Crystal & Case & Method & Remark & Result \\
\hline
borosilicate glass with an atomic ratio B:Si = 4:15 (modeled as Si30B8O72) & one N2 molecule & r²SCAN+rVV10 & not checked against measurements; the glass is a bond-switching model & insertion energy at the most favorable site (from the gas phase, negative when bound, median across 5 cells) -0.32 eV; solution energy E_sol including ZPE at the lowest-energy site (vs. the free gas, negative = bound, median of 5 cells) -0.29 eV \\
non-crystalline TiSi2O6 & one CO2 molecule & rev-vdW-DF2 on r²SCAN+rVV10 geometries & not checked against measurements; a learned potential made the glass; for the intact gas, which may also react with the glass; in some cells counted from a lower form of the glass & insertion energy at the most favorable site (from the gas phase, negative when bound, median across 5 cells) -0.42 eV \\
amorphous SnO2 & one He atom & r²SCAN on r²SCAN+rVV10 geometries & not checked against measurements; a learned potential made the glass & insertion energy at the most favorable site (from the gas phase, negative when bound, median across 5 cells) 0.34 eV \\
non-crystalline GeSe & one Ar atom & rev-vdW-DF2 on r²SCAN+rVV10 geometries & not checked against measurements; a learned potential made the glass & insertion energy at the most favorable site (from the gas phase, negative when bound, median across 5 cells) 0.21 eV \\
non-crystalline Hf2Si2O5N2 & one H2 molecule & PBE0-D3(BJ) on r²SCAN+rVV10 geometries & not checked against measurements; a learned potential made the glass & insertion energy at the most favorable site (from the gas phase, negative when bound, median across 5 cells) -0.14 eV \\
amorphous SiOₓ with x = 1.75 (modelled as Si40O70) & one NH3 molecule & r²SCAN+rVV10 & not checked against measurements; the glass is a bond-switching model & insertion energy at the most favorable site (from the gas phase, negative when bound, median across 5 cells) -0.69 eV; solution energy E_sol including ZPE at the lowest-energy site (vs. the free gas, negative = bound, median of 5 cells) -0.57 eV \\
non-crystalline ZrSiO4 & one H2O molecule & r²SCAN+rVV10 & not checked against measurements; a learned potential made the glass; for the intact gas, which may also react with the glass & insertion energy at the most favorable site (from the gas phase, negative when bound, median across 5 cells) -1.29 eV; solution energy E_sol including ZPE at the lowest-energy site (vs. the free gas, negative = bound, median of 5 cells) -1.16 eV \\